Simulation summary

| compound | symmetry | case | functional | result |
|---|---|---|---|---|
| MnCoS₂ | R-3m | +1% [0001] uniaxial strain | TPSS | net moment 1.40 μB/atom |
| Si₂CGe | P-4m2 | -1% [110] uniaxial strain | r²SCAN | mean transverse strain 0.255 % |
| FePd₆In | P4/mmm | - | revTPSS | density of states within about 0.2 eV of the Fermi level 0.716 states/eV per atom; spin polarisation near the Fermi level -17.47 %; largest spin moment on one atom 3.353 μB |
| GaAl2AsSb2 | P3m1 | -1.5% biaxial strain in the (0001) plane | B3PW91 | calculated band gap 1.15 eV |